Calculated properties

With PBEsol on HSE06 geometries, we obtain for a pair made of magnesium substituting for hafnium and tungsten substituting for hafnium (Mg_Hf–W_Hf) in ordered Hf0.5Zr0.5O2 (space group Pc) (polar orthorhombic phase, Hf and Zr in alternate (001) planes, charge -2, spin 1, about C1 symmetry, nucleus: Zr with 7 O at 2.07 to 2.31 Å, 3.4 Å from the atom with the most spin) (remark: not checked against measurements) an e²qQ/h (⁹¹Zr) of -20.2 MHz.

With ωB97M-V/SMD//B3LYP-D4 with 12 explicit outer waters, we obtain for [Ru(SO4)(OH)(H2O)4]⁻(aq) (octahedral, singlet, ligand bound by 1 sulfuryl O; ligand, in any protonation state: sulfate) a combined IAO charge of all outer-sphere H2O molecules of -0.21 e.

Calculations on the SiH3(NMe2)/Cu(110) adsorption system with no coadsorbates (coverage 0.93 per nm², reacted: split into SiC2H8N (on Cu) and H (on Cu), 1 Si-H bond opened) with vdW-DF2 (remark: the same calculation in r2SCAN+rVV10 missed its lab check; other products may be lower) yield an energy of reactive adsorption from the gas phase, negative for exothermic adsorption of -0.51 eV.

Calculations on an In atom (neighbours O at 2.00, 2.11, 2.13, 2.30 and 2.36 Å; nearest metal Ga at 3.03 Å; 2.39 Å from the defect) at an O vacancy (charge +2; the missing O was bonded to 2 In and 2 Ga; nearest metals Ga at 2.2 Å, In at 2.4 Å, In at 2.5 Å, Ga at 3.0 Å and Ga at 3.3 Å) in a-InGaZnO (In:Ga:Zn = 2:3:1) with r2SCAN (remark: not checked against measurements; a learned potential made the glass; without the cell's charged background, about 0.2 eV higher per unit of positive charge; with the core hole its sign may differ) yield an initial-state chemical shift of the In 1s binding energy from its mean in the defect-free film of 0.88 eV and a ΔEB(In 1s, initial state) with respect to the same site in the defect-free cell of 0.41 eV.

Calculations on the elementary step SiClN(C(CH3)(NCH3))(CH3)* → SiN(C(CH3)(NCH3))(CH3)* + Cl* on CoSi2(110) with mixed Co/Si termination with rev-vdW-DF2 (remark: this method missed its lab check; the saddle is mainly another motion than the bond's breaking) yield a transition-state energy relative to the adsorbed reactant of 0.92 eV.

With ωB97X-D3(BJ), we obtain for the gas-phase reaction SiHCl2F + HF → SiHClF2 + HCl a distance between the newly bonded Si and F atoms in the first product of 1.58 Å, a Mayer bond order between the newly bonded Si and F atoms in the first product of 1.15, a q_Hirshfeld(Si) in product 1 of 0.52 e, a length of the newly formed H–Cl bond in the second product of 1.28 Å and a MBO of the newly formed H–Cl bond in product 2 of 0.99.

Calculations on the etch step (*O)3SiF + HF(g) + H2O(g) → (*O)2SiF2 + *OH + H2O(g) (HF breaking the Si-O back bond, with H2O as the proton's relay; biaxially strained by -4%) on (101) surface of α-cristobalite SiO2 with a single-silanol density of 4.9 nm⁻² (cell area 1.50 nm²) with HSE06-D3(BJ)//r2SCAN+rVV10 (remark: not checked against measurements; a better way to the gas may need less) yield a desorption energy of the gas-phase product of 0.35 eV.

With PBEsol on rescaled r2SCAN geometries, we obtain for Cl trapped at a vacancy of Mo in MoSi2 (space group I4/mmm) (Cl next to 5 Si, including the vacancy's formation, Cl taken from HCl with release of H2, removed Mo referred to the pure element) (remark: not checked against measurements; vacancy energies converge slowly with the cell's size in this crystal) a heat of solution without zero-point correction of 6.81 eV and a dissolution energy with r2SCAN zero-point correction of 6.82 eV.

With PBE0-D3(BJ) on r2SCAN+rVV10 geometries, we obtain for one Ar atom in CaMgSi2O6 in the amorphous state (remark: not checked against measurements; a learned potential made the glass; in some cells a lower path may be missing, or the top is approximate, as no saddle converged) a median of ETS − E_gas for permeation over 5 cells (TS: highest point of the easiest path through the glass, gas: free-gas reference state) of 2.44 eV and an activation energy for diffusion, from the most stable site to the top of the easiest path through the glass (median of 5 cells) of 2.57 eV.

With HSE06 on r2SCAN geometries, we obtain for an In atom (bonded to 5 O at 2.07 to 2.20 Å) in amorphous indium zinc oxide with an atomic In:Zn ratio of 2:1 (pristine structure from quench run 4) (remark: such values missed their lab check, which had only other elements; a learned potential made the glass) an indium-115 quadrupolar coupling C_Q of 201 MHz.

Calculations on a C atom (bonded to 2 H, C and S) of intact adsorbed BuSH on bare cubic TaN(100), distorted (coverage 0.65 per nm²) with RPBE ΔSCF on r2SCAN+rVV10 geometries (remark: not checked against measurements; the thin slab distorts; the surface is metastable, as it has a lower form; the slab is probably too thin, so it may be 0.4 eV off) yield a core-level C 1s binding-energy shift (relative to C bonded to 2 H, C and S in gaseous BuSH, after adding the adsorbate-free surface's work function) of -1.90 eV.

Calculations on an N atom (bonded to 2 C and Zr, and to Ru of the surface) of intact adsorbed ZrCp(NMe2)3 on Ru(0001), with a quarter layer of O in hcp hollows (2×2) (coverage 0.99 per nm²) with r2SCAN ΔSCF on r2SCAN+rVV10 geometries (remark: not checked against measurements) yield a core-level N 1s binding-energy shift (relative to N bonded to 2 C and Zr in gaseous ZrCp(NMe2)3, a mean over 3 such atoms, after adding the adsorbate-free surface's work function) of 0.37 eV, an initial-state part of the N 1s shift (relative to N bonded to 2 C and Zr in gaseous ZrCp(NMe2)3, a mean over 3 such atoms, after adding the adsorbate-free surface's work function) of 2.67 eV and a final-state (screening) part of the N 1s shift (relative to N bonded to 2 C and Zr in gaseous ZrCp(NMe2)3, a mean over 3 such atoms, after adding the adsorbate-free surface's work function) of -2.30 eV.

With PBEsol, we obtain for tin replacing platinum at the 60-degree (1/2)⟨110⟩ dislocation in cubic platinum (Pt) (space group Fm-3m) (1/2⟨110⟩(111) slip system, dislocation line along ⟨110⟩, one defect every 8.3 Å along the dislocation) (remark: the same calculation in r2SCAN missed its lab check in other metals) a defect–dislocation binding energy, positive for attraction of 0.53 eV.

Calculations on an O atom (bonded to 2 Ga and 1 Zn; 2.66 Å from the defect) at an O vacancy holding one H (charge -1; as H on metal; the missing O was bonded to 3 In and 1 Ga; nearest metals Ga at 1.8 Å, In at 2.2 Å, In at 2.4 Å, In at 2.5 Å and Ga at 3.4 Å) in a-InGaZnO (In:Ga:Zn = 2:1:2) with r2SCAN (remark: not checked against measurements; a learned potential made the glass; it may ionize in a larger cell; metals trap two of the electrons, and in HSE06 such forms are almost never as stable as charge +1; without the cell's charged background, about 0.2 eV higher per unit of positive charge; with the core hole its sign may differ) yield an initial-state chemical shift of the O 1s binding energy from its mean in the defect-free film of 0.34 eV and a ΔEB(O 1s, initial state) with respect to the same site in the defect-free cell of 0.44 eV.

With r2SCAN+rVV10, we obtain for a zero-bias MIM junction of FE Hf0.5Zr0.5O2(001) (Pca2_1) with Mo(110) on both sides (8 cation planes thick, ordered alloy, bcc Mo strained to fit the film, single domain, polarization counted from cubic fluorite, with In in place of all the outermost cations and 1/2 O removed for each outermost cation at its top interface, polarized away from the top interface, planes counted from the interface that the polarization points away from) (remark: not checked against measurements; an interface reacted) a g(EF) for cation layer 7 of 0.0071 per eV per cation and a g(EF) for cation layer 8 of 0.16 per eV per cation.

With HSE06, we obtain for vanadium (V, which isn't a vacancy) on Zr's site in monoclinic ZrO2 (space group P21/c) (charge 0, spin 1/2, about C1 symmetry, nucleus: O with 1 V at 1.87 Å and 2 Zr at 2.09 to 2.18 Å, 1.87 Å from the atom with the most spin) a ¹⁷O isotropic hyperfine coupling constant of 4.30 MHz, a ¹⁷O dipolar hyperfine coupling T (A∥ = a_iso + 2T) of -6.36 MHz, a quadrupolar coupling constant χ of oxygen-17 of -2.43 MHz, an asymmetry of the EFG tensor of 0.44, a N↑ − N↓ in the atom's Voronoi cell of 0.014 electrons and a s-projected spin magnetization within the atom's PAW sphere of -0.001 electrons.